r²SCAN run on La4RhSn8 [Pmm2] finished: theoretical band gap = 0.00 eV
r²SCAN+rVV10 run on Rb6AlSb3 [P2_1/m] finished: elastic tensor component C44 = 8.1 GPa, elastic tensor component C55 = 12.3 GPa, elastic tensor component C66 = 5.5 GPa, elastic tensor component C15 = -1.7 GPa, elastic tensor component C25 = 1.1 GPa, elastic tensor component C35 = 0.3 GPa